Y2Si2O7 [P21/m] by r²SCAN -> field gradient Vzz (Y) 4.68 ×10²¹ V/m², field gradient's asymmetry (Y) 0.78
CsMnP [P4/nmm, #129] by r²SCAN+rVV10 -> field gradient Vzz (Cs) 0.82 ×10²¹ V/m², field gradient's asymmetry (Cs) 0.00, quadrupole coupling size (Cs) 0.068 MHz, highest NQR line (Cs) 0.015 MHz, field gradient Vzz (Mn) 3.10 ×10²¹ V/m², field gradient's asymmetry (Mn) 0.00
CsHoCoSe3 [Cmcm, #63] by r²SCAN+rVV10 -> field gradient Vzz (Cs) 6.08 ×10²¹ V/m², field gradient's asymmetry (Cs) 0.62, quadrupole coupling size (Cs) 0.504 MHz, highest NQR line (Cs) 0.104 MHz, field gradient Vzz (Co) -1.32 ×10²¹ V/m², field gradient's asymmetry (Co) 0.95
LaGa4Al [Cmcm, #63] by r²SCAN -> field gradient Vzz (La) 3.07 ×10²¹ V/m², field gradient's asymmetry (La) 0.37, quadrupole coupling size (La) 15.3 MHz, highest NQR line (La) 3.23 MHz, field gradient Vzz (Al) -0.78 ×10²¹ V/m², field gradient's asymmetry (Al) 0.41